DFT (r2SCAN) predicts that monoclinic K<sub>2</sub>TaNbO<sub>6</sub> [Pm] (-0.75% biaxial strain parallel to (001)) has an energy difference ΔE with respect to the unstrained lattice of 1.232 meV/atom and an average in-plane stress (tensile positive) of -2.205 GPa. DFT (PBEsol) predicts that a freestanding sheet of MoS<sub>2</sub> (biaxial in-plane strain ε = -1%) has an energy difference ΔE with respect to the unstrained lattice of 2.938 meV/atom and an average in-plane stress (tensile positive) of -1.530 N/m. rev-vdW-DF2 gives tetragonal PtS (+1.5% biaxial strain parallel to (100)) an energy difference ΔE with respect to the unstrained lattice of 7.424 meV/atom and an average in-plane stress (tensile positive) of 4.129 GPa. PET-OMAD-S+D3(BJ) (machine-learned potential) gives trigonal Hf<sub>2</sub>TiS<sub>3</sub>Se<sub>3</sub> [P3m1] (-1.2% biaxial strain parallel to (0001)) an energy difference ΔE with respect to the unstrained lattice of 2.529 meV/atom and an average in-plane stress (tensile positive) of -1.710 GPa. GFN1-xTB (tight binding) gives Al4PAs3 [Cm] (-0.75% biaxial strain in the (001) plane) an energy difference ΔE with respect to the unstrained lattice of 0.845 meV/atom and an average in-plane stress (tensile positive) of -0.837 GPa. DFT (PBEsol) gives BiFeO3 [R3c] (+1.5% biaxial strain in the (0001) plane, other dimensions held) (remark: not the ground state; doubtful) an energy difference ΔE with respect to the unstrained lattice of 4.596 meV/atom. PET-OMat-S (machine-learned potential) predicts that orthorhombic Ge<sub>3</sub>Si<sub>5</sub> [Pmm2] (+1% biaxial strain parallel to (001)) has an energy difference ΔE with respect to the unstrained lattice of 1.863 meV/atom and an average in-plane stress (tensile positive) of 1.375 GPa. DFT (r2SCAN) predicts that CuBiOTe [P4/nmm] (-0.5% biaxial strain in the (001) plane) has an energy difference ΔE with respect to the unstrained lattice of 0.486 meV/atom and an average in-plane stress (tensile positive) of -0.684 GPa. non-SCC DFTB (tight binding) predicts that SiO2 [C2/c] (+1.5% uniaxial strain along [001]) has an energy difference ΔE with respect to the unstrained lattice of 0.368 meV/atom and an applied uniaxial stress (σ > 0 for tension) of 0.570 GPa. DFT (PBEsol) predicts that cubic CdZnIn<sub>4</sub>O<sub>8</sub> [F-43m] (+2% biaxial strain parallel to (110)) has an energy difference ΔE with respect to the unstrained lattice of 6.673 meV/atom and an average in-plane stress (tensile positive) of 4.441 GPa. DFT (PBE) predicts that monoclinic Ga<sub>3</sub>AlP<sub>3</sub>As [Cm] (+1.6% biaxial strain parallel to (001)) has an energy difference ΔE with respect to the unstrained lattice of 3.990 meV/atom and an average in-plane stress (tensile positive) of 1.899 GPa. PET-OMAD-S (machine-learned potential) gives monoclinic Sn<sub>2</sub>Si<sub>3</sub>Ge<sub>5</sub> [Cm] (+1.2% biaxial strain parallel to (100)) an energy difference ΔE with respect to the unstrained lattice of 2.667 meV/atom and an average in-plane stress (tensile positive) of 1.471 GPa.